{"formula": "SrSn2Te3", "sg": "P-3m1", "case": "(11-20) face, film 4.5 angstroms in thickness", "xc": "hybrid DFT (HSE06)", "mean nearest-neighbor separation [angstrom]": 2.962, "film thickness (nucleus to nucleus) [angstrom]": 2.215, "minimum distance between any two atoms [angstrom]": 2.906}
{"formula": "CaAg6Al6", "sg": "C2/m", "case": "neutral Al vacancy (site 2 of 2), 26-atom cell, from the pure elements", "xc": "hybrid DFT (HSE06)", "remark": "doubtful: it includes the strain energy of another functional's geometry", "ΔE_f [eV]": 0.50}
{"formula": "Mn2N", "sg": "P-31m", "case": "C dopant on a N site (C_N) (site 1 of 2), 1 out of 9", "xc": "r2SCAN+rVV10", "energy of substitution [eV]": 0.79}
{"formula": "AuO", "sg": "I4_1/a", "case": "(110) face, film 9.6 angstroms in thickness", "xc": "MS0", "electron affinity [eV]": 6.14}
{"formula": "SrCo3Ge2", "sg": "P6/mmm", "xc": "rev-vdW-DF2", "D(E) averaged from about 0.4 eV below to about 0.4 eV above E_F [states/eV per atom]": 0.918}
{"formula": "AuAg2S2", "sg": "I4/mmm", "case": "N dopant on a S site (N_S), 1 out of 10", "xc": "rVV10", "D(E) averaged from about 0.4 eV below to about 0.4 eV above E_F [states/eV per atom]": 0.291}
{"formula": "Mg2SiO4", "sg": "P-3m1", "xc": "DFT-PBEsol", "formation energy from the elements [eV per atom]": -2.83, "measured": "Mg2SiO4 (Pnma): formation enthalpy = -2174 kJ/mol, or -3.2189 eV/atom (298 K)"}
{"formula": "ordered Mg0.25Cd0.25Zn0.5O", "sg": "I-4", "case": "As dopant on an O site (As_O), 1 out of 16", "xc": "hybrid DFT (HSE06)", "calculated energy of the lowest unoccupied state relative to the highest occupied state [eV]": 0.000}
{"formula": "Rb3RhH6", "sg": "Fm-3m", "case": "(110) face, film 12.2 angstroms in thickness", "xc": "DFT (r2SCAN)", "ionization potential [eV]": 3.65}
{"formula": "Ba2Ag2Zn4GaPb", "sg": "C2", "xc": "DFT (r2SCAN)", "average distance between Ga and its 5 nearest neighbours [angstrom]": 2.603, "average distance between Pb and its 5 nearest neighbours [angstrom]": 2.927}
{"formula": "ordered In0.25Al0.75As0.125Sb0.875", "sg": "P3m1", "xc": "hybrid DFT (HSE06)", "calculated max. energy gap near E_F [eV]": 0.604, "calculated energy of the lowest unoccupied state relative to the highest occupied state [eV]": 0.604}
{"formula": "MgBeSe2", "sg": "P3m1", "case": "(11-20) surface, 11.6 Å film", "xc": "PBE0@PBE", "electron affinity [eV]": 2.16}